Computed values

We ran MACE-MPA-0 (machine-learned potential) on PbSiGe2 (P3m1) and found that its volume is 26.5 Å³ per atom.
When Lu3Sc5Se (P-62m) is calculated with r2SCAN meta-GGA, the formation energy is -0.41 eV per atom.
When NaGeI3 (R3m) is calculated with r2SCAN meta-GGA, the theoretical band gap is 1.24 eV.
When trigonal ZrSSe (P3m1) is calculated with PET-MAD-S 1.6+D3(BJ) (machine-learned potential), the bulk modulus is 37 GPa.